First-principles data

With r2SCAN, we obtain for the zirconium copper silicide Zr4CuSi4 in C2/m (remark: metallic, and in good metals electrons carry most of the heat) a B/G ratio of 1.47, a P-wave velocity V_P of 6.97 km s⁻¹, a shear-wave speed c_s of 4.16 km s⁻¹, a Debye velocity of 4.61 km s⁻¹, a Debye characteristic temperature of 534 K and a minimum lattice contribution to the thermal conductivity of 1.3 W/(m K).

Calculations on the chromium manganese arsenide CrMnAs in P4/nmm with r2SCAN (remark: metallic, and in good metals electrons carry most of the heat) yield a B/G ratio of 1.90, a P-wave velocity V_P of 4.47 km s⁻¹, a shear-wave speed c_s of 2.48 km s⁻¹, a Debye velocity of 2.76 km s⁻¹, a Debye characteristic temperature of 326 K and a minimum lattice contribution to the thermal conductivity of 0.82 W/(m K).